Computed values

crystal, case, theory, remark, result
"bare α-quartz SiO2(0001), closed by siloxane bridges", "band of the umbrella of CH3 bonded to N (4 modes per cell) at the reacting site after the step Hf(NEtMe)4 → Hf(NEtMe)3* + NEtMe*, 1.4 nm² cell", r2SCAN+rVV10, such values missed their lab check in r2SCAN+rVV10; the product may have lower forms, "intensity-weighted average harmonic wavenumber 1447 cm^-1; harmonic freq. (deuterated, H → D) 1112 cm^-1"
otherwise H-covered Si(001)-2×1, "band of the symmetric Ge-H stretch of GeH3 bonded to Si (2 modes per cell) at the reacting site after the step Ge2H6(g) → GeH3* + GeH3* (at the two atoms of one dimer (bare Si and bare Si)), 2.4 nm² cell", r2SCAN+rVV10, the product may have lower forms, "intensity-weighted average harmonic wavenumber 2120 cm^-1; anharmonicity-corrected wavenumber (Morse model) 2042 cm^-1; harmonic freq. (deuterated, H → D) 1502 cm^-1"